Simulation summary

hexagonal Be$_2$Hf (space group P6/mmm, no. 191), $\mathrm{V_{Be}}^{0}$ center, 36-atom supercell
functional: DFT (PBEsol)
electronic density of states near the Fermi level (within about 0.4 eV): 0.555 states/eV per atom

cubic Nb$_6$MnRh (space group Pm-3, no. 200), $\mathrm{Rh_{Nb}}^{0}$ center, 32-atom supercell, referenced to the pure elements
functional: r2SCAN+rVV10
remark: doubtful: the cells may be in different spin or electronic states, so their differences needn't come from the stated change
defect formation energy: -2.07 eV

Sr6Pt2Au (space group P-31m), (11-20) surface, 7.4 Å film
functional: HISS
electronic density of states near the Fermi level (within about 0.2 eV): 0.548 states/eV per atom

B1 HfC, $\mathrm{Zn_{Hf}}$ center, substituted fraction x = 1/16
functional: HSEsol
electronic density of states near the Fermi level (within about 0.4 eV): 0.182 states/eV per atom

hexagonal CaLaPd$_4$Ga$_2$(11-20) (space group P-6m2, no. 187), 8.7 Å slab
functional: hybrid DFT (HSE06)
electronic density of states near the Fermi level (within about 0.2 eV): 0.460 states/eV per atom

rhombohedral Ag$_3$Cu$_4$ (space group R-3m, no. 166), $\mathrm{Mg_{Ag}}$ center (next to 12 Ag), 16.7% Mg doping
functional: DFT (LDA)
electronic density of states near the Fermi level (within about 0.4 eV): 0.294 states/eV per atom

orthorhombic IrPdCoNiSi$_2$ (space group Pmm2, no. 25)
functional: DFT (r2SCAN)
polycrystalline shear wave velocity: 2.777 km/s
elastic-constant Debye temperature T$_D$: 402.3 K

Zr$_2$Sn, (100) slab, around 8 angstroms thick, outermost tin swapped out for aluminum
functional: DFT (r2SCAN)
electron work function: 3.62 eV

tetragonal MgLa$_3$In$_{12}$ (space group P4/mmm, no. 123), $\mathrm{Mg_{In}}^{0}$ center (site 2 of 5), 32-atom supercell
functional: hybrid DFT (HSE06)
electronic density of states near the Fermi level (within about 0.4 eV): 0.366 states/eV per atom

rhombohedral V$_3$InO$_6$ (space group R3, no. 146)
functional: MACE-MPA-0 (machine-learned potential)
V/N: 11.2 Å³ per atom

MgCdZn3Te5 (space group Imm2), (100) surface, 8.8 Å film
functional: hybrid DFT (HSE06)
IP: 5.82 eV

CaZr2Zn6 (space group P6/mmm), neutral Zr vacancy, 27-atom cell, from the pure elements
functional: SevenNet-l3i5 (machine-learned potential)
remark: doubtful: the cell's symmetry or starting geometry may have kept it from a lower structure
defect formation energy: 1.83 eV

tetragonal V$_3$Mo$_4$(100) (space group I4/mmm, no. 139), 7.6 Å slab
functional: r2SCAN+SOC
electron work function: 3.88 eV

TiFe2Rh (space group F-43m)
functional: PET-OMat-S (machine-learned potential)
bulk modulus B: 174 GPa

Zr4NO (space group I41md), (110) surface, 5.4 Å film
functional: DFT (r2SCAN)
electronic density of states near the Fermi level (within about 0.2 eV): 1.240 states/eV per atom

Zr3NbS8 (space group R-3m)
functional: DFT (LDA)
electronic density of states near the Fermi level (within about 0.4 eV): 0.356 states/eV per atom